Computed values

clean tungsten (110) surface, reaction Hf(NMe2)4 → C8H23HfN4* + H* (by C-H scission; Hf(NMe2)4 = tetrakis(dimethylamido)hafnium) at a full inhibitor layer of hexamethyldisilazane (bound by SiMe3(NHSiMe3) → Si2C6H18N* + ½ H2; 2.0 per nm²), surface cell area 1.48 nm² | r²SCAN+rVV10 (remark: an unconfirmed saddle; the inhibitors move aside, over an unknown barrier) | C–H distance of the forming or breaking bond in the activated complex 1.82 Å | H–W distance of the forming or breaking bond in the activated complex 2.21 Å | C–W distance of the forming or breaking bond in the activated complex 3.10 Å